Calculated properties

| formula | space group | system | functional | remark | result |
|---|---|---|---|---|---|
| alpha-Al2O3 | - | Cl_O–C_O complex, charge 0, spin 1/2, about C1 symmetry, nucleus: Al with 5 O at 1.78 to 2.03 Å and 1 Cl at 2.28 Å, 4.86 Å from the atom with the most spin | HSE06 | the isotropic part lacks core polarization | principal ²⁷Al hyperfine coupling of smallest magnitude 18.2 MHz; intermediate-magnitude principal value of the ²⁷Al hyperfine tensor 18.2 MHz; ²⁷Al principal hyperfine constant A_ii (largest in magnitude) 24.5 MHz |
| near-interface trivalent silicon (two Si back bonds, one O back bond), HfSiO4 on Si(001) | - | 0.7 Å into the Si from interface 1, the upper (001) face of Si against HfSiO4, total charge -1, reaction: Si-H + H in a bond of the channel → bare Si + H2 | HSE06 | one path at one site in one model; the bonds that change differ from those named; the reactants have a lower arrangement; this method missed its lab check | ΔE‡ (forward) 0.92 eV; ΔE = E_final − E_initial 0.72 eV |
| bare Ta(110) | - | reaction Ti(NMe2)4 → Ti(NMe2)3* + NMe2* (dissociative adsorption), 1.23 nm² cell | transition-state theory on rev-vdW-DF2//r2SCAN+rVV10 | r2SCAN+rVV10 missed its lab check on barriers; its electronic state is in doubt | log₁₀ of the first-order rate constant for reaction from the adsorbed state, in s⁻¹, at 100 °C 6.6; log₁₀ of the first-order rate constant for reaction from the adsorbed state, in s⁻¹, at 200 °C 7.9; log₁₀ of the first-order rate constant for reaction from the adsorbed state, in s⁻¹, at 300 °C 8.7; log₁₀ of the first-order rate constant for reaction from the adsorbed state, in s⁻¹, at 400 °C 9.2 |
| cyclo[C(CH2)CHCHCHCH](ads) → cyclo[C(CH2)CCHCHCH](ads) + H(ads) on Al-terminated ZrAl3(110) (D0_23 structure) | - | - | harmonic transition-state theory on rev-vdW-DF2 | this method missed its lab check on barriers | log10 of the forward rate constant in s⁻¹ at 200 °C 0.7; log10 of the forward rate constant in s⁻¹ at 300 °C 2.7; log10 of the forward rate constant in s⁻¹ at 400 °C 4.2; log10 k_b (s⁻¹ per site, unit coverages) at 300 °C 5.5; log10 of the reactive sticking coefficient at 300 °C 0.0 |
| 4H-SiC | - | vanadium replacing Si adjacent to F replacing C, 4H polytype, charge +3, spin 1/2, on the quasi-cubic site of C and the quasi-cubic site of Si, about C1 symmetry, nucleus: Si with 4 C at 1.86 to 1.90 Å, 3.23 Å from the atom with the most spin | PBEsol on HSE06 geometries | the isotropic part lacks core polarization | ²⁹Si isotropic hf coupling (A_xx + A_yy + A_zz)/3 -11.9 MHz; axial component b of the ²⁹Si hyperfine tensor (A∥ = a + 2b) -0.84 MHz |
| zinc-blende SiGe | - | Nb_Si center, atomically ordered alloy, global-minimum geometry for each charge state q | r2SCAN | not checked against measurements | defect relaxation volume in charge state +1 at E_F = E_VBM 2.5 Å^3; defect relaxation volume in charge state +1 at E_F = E_CBM -0.3 Å^3; dΔE_f/dε for (001) in-plane biaxial strain (positive in tension), q = +1, ε_F = 0 at the VBM -17 meV/%; strain derivative of the defect formation energy for uniaxial stress along [110] (tensile strain positive), charge state +1, E_F at the VBM, minimum over defect orientations -62 meV/%; maximum strain derivative of the defect formation energy over orientations, uniaxial tension along [110], charge state +1, Fermi level at the VBM 45 meV/% |
| the reaction Ru(C2H5)Cp(CO)2* + O* → Ru(C2H4)Cp(CO)2* + OH* on Ru(0001) | - | - | harmonic transition-state theory on rev-vdW-DF2 | this method missed its lab check on barriers; a ligand is bound by another atom than usual; an adsorbate's ring lies on the surface, and has nearly left its metal | log10 k_b (s⁻¹ per site, unit coverages) at 300 °C -8.9 |
| reaction Al(CH3CH(CH2)CH3)3* → Al(CH3CH(CH2)CH3)2* + CH3CH(CH2)CH3* on Al/Ni-terminated NiAl(110) precovered with 1.2 iPr-dad per nm² | - | 1.64 nm² cell, iPr-dad: 1,4-diisopropyl-1,4-diazabutadiene | RPBE//rev-vdW-DF2 | any barrier to entering the layer is left out | transition-state energy referenced to the vapor-phase reactant 2.53 eV |
| La2Si2O7 (amorphous) | - | reaction La-O + HBr → La-Br + H-O of one molecule with one La-O bond, representative site with a 2.52 Å La–O bond, target La bound to 8 O, leaving O bound to 1 Si and 3 La inclined at 96°, 113° and 125° to the bond, post-reaction | r2SCAN+rVV10 | a learned potential made the glass; other bonds change too; the molecule falls apart with no barrier; the attacked bond doesn't fully break | Bader charge on La at the site of attack 2.23 e; q_Bader(leaving O) -1.50 e; atoms-in-molecules (AIM) net charge of the molecule's bromine -0.68 e; Bader effective charge of the H atom that undergoes transfer 0.66 e |
| reaction Rh(MeCp)(chd)* → Rh(chd)* + (MeCp)* on Rh(211) precovered with 7.9 NH per nm² | - | 1.78 nm² cell, chd: 1,3-cyclohexadiene | harmonic transition-state theory on RPBE//rev-vdW-DF2 | getting through the layer probably has a higher barrier; may be too fast, as any rise to the separated fragments isn't counted | log₁₀ of the reaction probability per gas-surface collision at 300 °C, without blocking by the layer -29.4 |
| the reaction cyclo[CH(SiH)CHCHCHCH]* → (Cp)* + SiH* on Si-terminated Mo5Si3(110) | - | - | rev-vdW-DF2 | this method missed its lab check | barrier height from the adsorbed reactant to the transition state 0.91 eV |
| wurtzite ZnO(10-10) face after fluorination to 11.9 F atoms per nm² | - | O atom (bonded to Ru, and to Zn of the surface) of intact adsorbed RuO4, coverage 0.75 × 10¹⁴ cm⁻² | r2SCAN ΔSCF on r2SCAN+rVV10 geometries | not checked against measurements; the surface is metastable, as it has a lower form | initial-state component of the O 1s binding energy shift with respect to O bound to Ru in gaseous RuO4 1.05 eV |
| OH adsorbed on Mo(110) precovered with 1.1 PhMe per nm² | - | slab cell with a surface area of 1.75 nm² | rev-vdW-DF2 | this method missed its lab check on clean surfaces | energy of formation from H2O(g) and H2(g) -1.36 eV |
| reaction Ir(EtCp)(cod)* → Ir(EtCp)* + cod* on Ir(211) precovered with 7.7 O per nm² | - | 1.82 nm² cell, cod: 1,5-cyclooctadiene | rev-vdW-DF2 | this method missed its lab check on clean surfaces' barriers; any barrier to entering the layer is left out | transition-state energy referenced to the vapor-phase reactant -0.91 eV |
| cubic AlRu | Pm-3m | random substitution of ruthenium by rhodium, 50% of Ru sites, equivalent to 25.0 per 100 total lattice sites, no thermal vibrations, isotropic average | PBEsol + Kubo-Greenwood | - | electrical resistivity in the T → 0 limit 12.4 uOhm cm; ρ_res/c (c = defect concentration) 0.50 μΩ cm per % of sites |
| amorphous In-Ga-Zn oxide (In:Ga:Zn = 1:3:6) | - | O atom (bonded to 4 Zn; 3.57 Å from the defect) at an O vacancy (charge 0; the missing O was bonded to 1 Ga and 3 Zn; nearest metals Zn at 1.5 Å, Ga at 1.6 Å, Zn at 2.0 Å, Zn at 2.7 Å and Zn at 3.5 Å) | r2SCAN | such values missed their lab check; a learned potential made the glass | NQCC C_Q for ¹⁷O -1.92 MHz; EFG tensor asymmetry 0.37 |